Hf₂Te₃I [P3m1] | r²SCAN | α_sol (flat surface): 63 % | localised surface plasmon Q factor (−ε1/ε2) for 633 nm light: 0.00 | 633 nm reflectivity: 40 % | daylight transmittance at a film thickness of 10 nm: 54 %
sodium orthovanadate [P2₁] | r²SCAN | density ρ: 2.79 g cm⁻³ | formation energy ΔEcp relative to the most competing phases: 13 meV atom⁻¹ | cohesive energy Ec: 4.74 eV/atom; vs experiment: Na3VO4 (cubic): density = 2.722 g/cm³
Be(N₃)Br [P2₁/c] | r²SCAN | density ρ: 2.52 g cm⁻³ | formation energy ΔEcp relative to the most competing phases: 304 meV atom⁻¹ | cohesive energy Ec: 4.15 eV/atom
YPtN [F4̄3m] | r²SCAN+D4 | magnetization M: 0.0 μ_B/atom
CoBe3Zn2 [R-3m] | PBEsol | intrinsic (phonon-limited) resistivity along the easy transport direction at room temperature: 7.31 μΩ·cm | ratio of the resistivity along the least conductive direction to that along the most conductive: 1.56 | ρph(77 K) from Ziman's resistivity formula: 0.84 μΩ·cm | relative temperature coefficient of the electron-phonon resistivity, d(ln ρ)/dT, at room temperature: 0.43 % per K | Drude transport lifetime τtr at room temperature: 20.1 fs | DFT-PBEsol intraband plasma frequency: 5.03 eV
Mg₃In [Fm3̄m] | r²SCAN | volume per atom: 22 Å³/atom
NH4Cl3 [R3m] | evGW0 from r²SCAN | minimum direct band gap (evGW0): 5.87 eV
Li₃NbS₄ [P4̄3m] | r²SCAN with independent particles and HSE06's gap | ε∞ (IPA): 3.76 | Abbe coefficient: 14.4 | variation of the optical absorption onset with polarisation: 0.00 eV | theoretical maximum solar cell efficiency for a film 500 nm thick: 0.0 % | linear absorption coefficient at a wavelength of 589 nm: 0.00 per μm
Li₄Sc₂Si₂O₉ [P1] | r²SCAN | theoretical lowest direct bandgap: 5.17 eV
BaPdSi [P2₁3] | r²SCAN+rVV10 | volume per atom: 25 Å³/atom
Cs₂AuSbCl₆ [Fm3̄m] | r²SCAN+rVV10 | magnetization M: 0.0 μ_B/atom
Rh₂CoAl [Fm3̄m] | r²SCAN | largest local moment: 2.20 μ_B | spontaneous magnetization: 0.67 T | magnitude of the spin polarization at the Fermi level: 87 % | ferromagnetic stabilization energy relative to the lowest competing magnetic order: 38 meV per magnetic atom
Ca2Ir2Ge [Immm] | r²SCAN | volume per atom: 20 Å³/atom
Li₂PdSe₂ [Immm] | PBE | theoretical VBM–CBM gap: 0.3 eV
RbLuHgSe₃ [Cmcm] | r²SCAN+rVV10 | lowest zone-centre optical mode frequency: 33 cm-1 | highest phonon frequency at Γ with the non-analytical term correction: 212 cm-1
Sn(OH)₂ [C2/c] | r²SCAN+rVV10 | magnetization M: 0.0 μ_B/atom
cesium hydroxide [Cmc2₁] | r²SCAN+rVV10 | magnetization M: 0.0 μ_B/atom
Ga₂As₂Te₅ [P3̄m1] | HSE06 | theoretical VBM–CBM gap: 0.7 eV
CuScIn2Cl6 [Fm-3m] | r²SCAN | density ρ: 3.70 g cm⁻³ | formation energy ΔEcp relative to the most competing phases: 100 meV atom⁻¹ | cohesive energy Ec: 3.51 eV/atom
HfMoNi₆ [P6̄m2] | r²SCAN | magnetization M: 0.0 μ_B/atom
Ra₂IrH₄ [I4/mmm] | phonons alone in PBEsol, at 300 K | 300 K mean free path of conduction electrons: 20.2 nm
Ag2WO4 [Pmn21] | r²SCAN | volume per atom: 15 Å³/atom
Na₃LuF₆ [Pc] | r²SCAN | volume per atom: 14 Å³/atom
Li3Cu4CoO8 [C2/m] | r²SCAN | density ρ: 5.37 g cm⁻³ | formation energy ΔEcp relative to the most competing phases: 42 meV atom⁻¹ | cohesive energy Ec: 4.21 eV/atom | density of states at the Fermi level: 0.26 per eV per atom